First-principles data

## the 180° domain wall on (11-20) in wurtzite SiC, the armchair inversion boundary, at -2% biaxial strain across the polar axis
r2SCAN+rVV10 results
mean bond length of Si (inside a domain): 1.862 Å
mean bond length of Si (at the wall): 1.851 Å
mean bond length of Si (at the moving wall's transition state): 1.845 Å